When an O atom (bonded to 4 In; 3.14 Å from the defect) at an O vacancy (charge 0; the missing O was bonded to 3 In and 1 Zn; nearest metals In at 1.7 Å, In at 1.9 Å, Zn at 2.2 Å, In at 2.7 Å and In at 3.5 Å) in amorphous In-Ga-Zn oxide (In:Ga:Zn = 5:1:3) is calculated with HSE06 on r2SCAN geometries (remark: such values missed their lab check; a learned potential made the glass), the quadrupole coupling C_Q of ¹⁷O is 1.22 MHz. We ran HSE06 on r2SCAN geometries on slip by 1/3[01-1-1] on the (01-12) plane in Ga2O3 (R-3c, no. 167) (slip between atomic layers separated by 1.43 Å) (remark: not checked against measurements) and found that its unstable stacking fault energy (relaxed only along the normal) is 3496 mJ/m². When wurtzite AlN doped with 33.3% Lu on the cation sites ((0001) layer under equibiaxial strain of 0%, one Al32Lu16N48 special quasi-random cell, domain-wall-free polarity inversion through the h-BN-like layered structure) is calculated with r2SCAN (remark: not checked against measurements), the switching barrier is 324.0 meV per formula unit, the energy of the reversed state relative to the start, with the dopants left in place is 2.0 meV per formula unit and the spontaneous polarization (half the charge switched along c) is 109.4 μC/cm². When the reaction Al(C2H5)2* + F* + C2H6(g) → Al(C2H5)3* + HF(g) at a top Al atom (originally bonded to 2 O and 2 F) on amorphous Al2O3 with 7.2×10¹⁴ F atoms/cm² (1.11 nm² slab cell) is calculated with r2SCAN+rVV10 (remark: not checked against measurements; a state may be metastable; one patch of a glass that a learned potential made; the surface is metastable, as it has a lower form), the reaction energy of the ligand's uptake is 3.57 eV. When a Fe-on-Ga substitution in InGaZnO4 (P2/m, no. 10) (Ga and Zn ordered in rows, charge 0, spin 5/2, about Cs symmetry, nucleus: Zn with 4 O at 1.97 to 2.00 Å, 3.32 Å from the atom with the most spin, mean of 2 alike) is calculated with PBEsol on HSE06 geometries, the quadrupole coupling eQVzz/h of ⁶⁷Zn is -5.62 MHz and the net spin on the atom (in its Voronoi cell) is 0.013 electrons. When the aqueous oxidation of the Ge-Ge bond of GeH2(GeH3)-GeH3 (a cluster model of germanium) by peracetic acid with HF (3 extra waters included explicitly, relative to the preassociated etchant at 1 M, single-step oxidation path) is calculated with ωB97M-V/C-PCM//B3LYP-D4 (remark: this method missed its lab check; B3LYP-D4 and ωB97M-V disagree, so the saddle may be misplaced; probably too high, as this functional overestimates saddles with a long O-O bond; ωB97M-V's barriers for Ge and SiGe are far above those from measured etch rates), the Gibbs energy barrier at 25 °C (largest rise from the reactants or any minimum reached first) is 164.7 kJ/mol and the log10 of the Eyring rate per bond in s⁻¹ (25 °C, 1 mol/L of preassociated etchant) is -16.1. When MoCl5* → MoCl4* + Cl* on Mo(110) precovered with 5.3 Cl/nm² (slab cell with a surface area of 1.12 nm²) is calculated with rev-vdW-DF2 (remark: this method missed its lab check on clean surfaces' barriers; the layer rearranges into a higher form than its reference, and a lower one may exist; the barrier may be too low, as DFT didn't follow the whole path), the energy of the transition state relative to the gas-phase reactant is -4.35 eV. We ran r2SCAN+rVV10//rev-vdW-DF2 on the dissociation of Mo(HCl)(NH2)Cl2* into Mo(NH2)Cl2* and HCl* on Mo/N-terminated β-Mo2N(001) (remark: the same calculation in rev-vdW-DF2 missed its lab check; the barrier may be far too high, as the path may not begin at the reactant's lowest pose; further bonds break past the saddle) and found that its activation barrier from the adsorbed reactant is 0.69 eV.